Computed values

Formula & Case & Theory & Remark & O 1s ΔBE due to the defect (initial state, single atom, r = 3.9 Å from the defect centre) [eV] & Ge 2p ΔBE due to the defect (initial state, single atom, r = 4.0 Å from the defect centre) [eV] & Initial-state O 1s BE shift due to the defect for the atom with the 3rd highest of 3 distinct values 4.1 Å from its center [eV] & Initial-state O 1s core-electron binding energy shift (ΔCEBE) induced by the defect on one atom lying 4.1 Å from its centre, the 2nd of 3 classes at that radius from highest to lowest value [eV] & Initial-state contribution to the defect-induced O 1s binding-energy shift ΔEB of an individual atom 4.1 Å from the defect center (algebraically largest of 3 distinct shifts at that distance) [eV] \\
\hline
structural model 2 of GeO2 on (001)-oriented Ge & Ge dangling bond (backed by two O and one Ge) (charge +1; 0.2 Å into the amorphous GeO2 from the interface; nearest its centre are Ge at 0.0 Å, O at 1.7 Å and O at 1.8 Å) in a stack & PBEsol on HSE06 geometries & atoms' shifts narrowly missed their lab check; one small model of the interface & 0.54 & 0.32 & 0.06 & 0.28 & 0.44 \\